Simulation summary

loss of one H atom from adsorbed CH₃CH to the Ru(101̄5) surface, leaving CH₃C* and H*
functional: optB88-vdW//rev-vdW-DF2
remark: the same calculation in rev-vdW-DF2 missed its lab check
intrinsic activation energy of the surface step, from the adsorbed reactant: 0.33 eV

alpha-quartz SiO2 (P3221), Cu on Si's site, charge -1, spin 1, about C2 symmetry, nucleus: Cu with 4 O at 1.81 to 1.82 Å, part of the defect and with the most spin
functional: DD-PBE0 on HSE06 geometries
net spin within the atom's Voronoi cell: 1.282 electrons

Ta2C (P-3m1), Si migration by the interstitial mechanism
functional: optB86b-vdW on r2SCAN geometries
remark: not checked against measurements
energy barrier for migration parallel to [001]: 3.53 eV
upper limit on the migration energy for diffusion in all three dimensions: 3.54 eV
solution energy at the highest saddle point, relative to bulk Si: 7.11 eV
energy of the true interstitial relative to the lowest-energy configuration, in which it occupies a host site: 0.23 eV
direct interstitial hopping barrier (no intermediate substitutional configuration): 3.32 eV

diamond cubic Si, carbon–hydrogen defect pair (C_Si–Hᵢ), charge -1, C3v symmetry, local vibrational mode: the 2nd highest of 4, a bend or wag of H across its bond to C, 2-fold degenerate
functional: r2SCAN meta-GGA
harmonic isotopic shift Δν relative to ¹²C on ¹³C labeling of the defect's C atom: -2.9 cm⁻¹

individual Ru atom on the (101̄0) surface of Co
functional: RPBE
remark: the same calculation in r2SCAN+rVV10 missed its lab check on metal adatoms
adsorption energy relative to the free atom (negative = bound): -4.622 eV

amorphous phase of In-Ga-Zn-O with 1:3:6 cation stoichiometry, O atom (bonded to 1 Ga and 2 Zn; to 1 In and 3 Zn without the defect; 2.60 Å from the defect) at interstitial H (charge -1; as a hydroxyl; nearest metals Zn at 2.4 Å, Ga at 2.4 Å, Zn at 2.6 Å, Ga at 2.9 Å and Zn at 3.2 Å)
functional: r2SCAN meta-GGA
remark: such values missed their lab check; a learned potential made the glass; it may ionize in a larger cell; metals trap two of the electrons, and in HSE06 such forms are almost never as stable as charge +1; the sign means little, as η is near 1
C_Q(¹⁷O): 3.48 MHz
quadrupolar asymmetry parameter η_Q: 0.91

Mo (Im-3m), in shear on (112) along [-1-11], other stresses relaxed
functional: r2SCAN meta-GGA
strain along the plane normal under 1.4% shear: -0.1 %
strain along the plane normal under 3.5% shear: -0.3 %
strain along the plane normal under 7% shear: -0.4 %
strain along the plane normal under 10.5% shear: -0.2 %
strain along the plane normal under 14% shear: 0.0 %
strain along the plane normal under 17.5% shear: 0.4 %

amorphous InGaZnO4 (cooled at 3 K/ps), metal atom (of those within 4 Å) whose 1s level changes most at interstitial H (charge +1)
functional: LAK ΔSCF on r2SCAN geometries
remark: not checked against measurements; a learned potential made the glass; without the cell's charged background, about 0.2 eV higher per unit of positive charge; some sites include a lasting rearrangement of the glass
avg. ΔBE(Ga 2p) (5 Ga sites, vs. mean Ga BE of the defect-free film): -0.13 eV
minimum Ga 2p core-level shift (CLS) across 5 Ga sites, referenced to the mean Ga binding energy in the defect-free film: -0.55 eV
maximum ΔE_B(Ga 2p) over 5 Ga-occupied sites, referenced to the mean for Ga in the defect-free film: 0.08 eV
avg. ΔBE(In 3d) (15 In sites, vs. mean In BE of the defect-free film): 0.25 eV
minimum In 3d core-level shift (CLS) across 15 In sites, referenced to the mean In binding energy in the defect-free film: -0.12 eV
maximum ΔE_B(In 3d) over 15 In-occupied sites, referenced to the mean for In in the defect-free film: 0.63 eV

single gas-phase pair of neutral Ta and Re atoms, μ < 0 if Re is δ−, lowest-energy electronic solution found
functional: scalar-relativistic r2SCAN
electric dipole moment μ(r = 1 Å): -0.26 D
electric dipole moment μ(r = 1.1 Å): -0.35 D
electric dipole moment μ(r = 1.2 Å): -0.38 D
electric dipole moment μ(r = 1.3 Å): -0.47 D
electric dipole moment μ(r = 1.4 Å): -0.61 D
electric dipole moment μ(r = 1.5 Å): -0.76 D

bare W(110), reaction Hf(NEtMe)4 → C12H31HfN4* + H* (by C-H scission; Hf(NEtMe)4 = tetrakis(ethylmethylamido)hafnium) at a full inhibitor layer of acetylacetone (enol) (bound by Hacac → C5H7O2* + ½ H2; 2.7 per nm²), 1.48 nm² cell, gas at 10 Pa
functional: transition-state theory on optB88-vdW//r2SCAN+rVV10
remark: not checked against measurements; with estimated vibrations
Arrhenius activation energy of the reaction from the adsorbed state at 250 °C: 2.00 eV
log10 k_fwd (k_fwd in s⁻¹, adsorbed reactant) at 250 °C: -9.9
log10 of the reactive sticking probability at 250 °C: -20.9

amorphous Si₃N₄ with 4.3×10¹⁴ cm⁻² NH₂ and 4.3×10¹⁴ cm⁻² NH, tricarbonyl(trimethylenemethane)ruthenium adsorbed on a full inhibitor layer of 2,2,6,6-tetramethyl-3,5-heptanedione (enol) (bound by Hthd + NH2* → C11H19O2* + NH3; 1.7 per nm²), less one molecule per cell,, 1.16 nm² surface unit cell
functional: transition-state theory on rev-vdW-DF2//r2SCAN+rVV10
remark: not checked against measurements; one patch of a glass that a learned potential made; the reference layer relaxed to a lower form; the slab has a lower form; with estimated vibrations
Arrhenius E_des for intact molecular desorption at 250 °C: 0.51 eV
lg(k_des/s⁻¹), molecular desorption, T = 150 °C: 11.4
lg(k_des/s⁻¹), molecular desorption, T = 250 °C: 12.6

clean Si(001)-(2×1), reaction SnCl2(g) → SnCl2* (addition to dangling bonds; the Sn atom bridges the two sites) at the two atoms of one dimer (bare Ge and bare Ge), surface cell area 2.36 nm²
functional: HSE06-D3(BJ)//r2SCAN+rVV10
remark: not checked against measurements
reaction energy from separated reactants to product: -1.19 eV

amorphous In-Ga-Zn oxide (In:Ga:Zn = 2:1:1), Ga atom (bonded to 4 O at 1.82 to 1.91 Å) (the lower in coupling of 2 such), defect-free, quenched sample 1
functional: LAK on r2SCAN geometries
remark: such values missed their lab check; a learned potential made the glass
⁷¹Ga NMR quadrupolar coupling parameter C_Q: 19.6 MHz

gaseous W(OMe)⁺, quintet, cation of: methoxotungsten
functional: ωB97X-D3(BJ)
charge on the W atom from Hirshfeld population analysis (HPA): 0.89 e
methoxo ligand charge (Hirshfeld): 0.11 e
integrated spin density on the W atom (Hirshfeld partitioning): 3.92
OCH3 group spin population (Hirshfeld): 0.08

gas-phase reaction BiF3 + H2O → BiF2(OH) + HF
functional: r2SCAN-D4//PBE0-D3(BJ)
remark: not checked against measurements
ΔH_rxn at 298 K: 29.9 kJ/mol

wurtzite-structure GaN with 6.25% cation-site occupancy by silicon and 2.08% charge-compensating metal-site vacancies, cell and ions relaxed to zero stress, single Ga₄₄Si₃N₄₈ SQS cell
functional: HSE06 hybrid DFT
remark: not checked against measurements
kt²: 1.7 %